First-principles data

r2SCAN+D3(BJ)-ATM gives substitutional La on the Zr site in rutile-type zirconium oxide (sublattice concentration 1/8) a ΔE_sub of 3.69 eV.
SevenNet-0 (machine-learned potential) predicts that Li substituting for Mg (site 2 of 2) in Mg2Zn3S5 (space group R3m) (1 in 8) has a ΔE_sub of 1.03 eV.
RPBE gives substitutional I on the Se site (site 1 of 3) in ordered CdSe0.75Te0.25 (space group P3m1) (biaxial ε∥ = +2.4% on (0001), doping level 1/12) (remark: doubtful: it includes the strain energy of another functional's geometry) a ΔE_sub of 0.70 eV.
DFT (LDA) predicts that substitutional Te on the Se site (site 1 of 3) in nevskite (bismuth monoselenide) (space group P-3m1) (sublattice concentration 1/18) (remark: doubtful: it includes the strain energy of another functional's geometry) has a ΔE_sub of 0.34 eV.
r2SCAN+rVV10 predicts that substitutional Bi on the Hf site in monoclinic hafnium dioxide (space group P21/c) (sublattice concentration 1/8) (remark: doubtful: it includes the strain energy of another functional's geometry) has a ΔE_sub of 9.10 eV.
DFT-PBEsol predicts that Sb substituting for Se (site 1 of 2) in Pb4SSe3 (space group R-3m) (1 in 12) has a ΔE_sub of 1.79 eV.
DFT (LDA) predicts that Sn substituting for Sc in YSc2InN4 (space group I4/mmm) (1 in 8) (remark: doubtful: it includes the strain energy of another functional's geometry) has a ΔE_sub of 5.30 eV.
PBE+D3(BJ) gives substitutional Cl on the S site (site 1 of 4) in Mo3ReS8 (space group Pmm2) (sublattice concentration 1/16) a ΔE_sub of 0.65 eV.
PET-OMat-S (machine-learned potential) gives substitutional Ni on the Ru site in FeSi-type ruthenium monosilicide (sublattice concentration 1/32) a ΔE_sub of 0.20 eV.
r2SCAN+rVV10 gives substitutional P on the Te site (site 3 of 9) in Bi2Sb4Te9 (space group P1) (sublattice concentration 1/18) (remark: doubtful: it includes the strain energy of another functional's geometry) a ΔE_sub of 1.19 eV.
DFT (r2SCAN) predicts that substitutional As on the O site (site 4 of 4) in ordered Mg0.875Zn0.125O (space group P2/m) (sublattice concentration 1/16) (remark: doubtful) has a ΔE_sub of 10.97 eV.
MACE-MPA-0 (machine-learned potential) gives substitutional Sr on the La site in LaIrSi3 (space group I4mm) (sublattice concentration 1/5) a ΔE_sub of 1.22 eV.
r2SCAN+rVV10 gives substitutional Bi on the Se site (site 1 of 3) in ordered PbSn2S1.5Se1.5 (space group Pm) (sublattice concentration 1/6) a ΔE_sub of 1.83 eV.
MACE-MPA-0 (machine-learned potential) gives substitutional S on the N site in rock-salt hafnium mononitride (space group Fm-3m) (sublattice concentration 1/16) a ΔE_sub of 2.47 eV.
DFT-PBEsol predicts that substitutional As on the Se site in ordered PbSe0.5Te0.5 (space group P-1) (sublattice concentration 1/8) has a ΔE_sub of 1.49 eV.
DFT (LDA) gives substitutional Bi on the Ti site in Mg2TiGeO6 (space group R3) (sublattice concentration 1/4) (remark: doubtful) a ΔE_sub of 7.66 eV.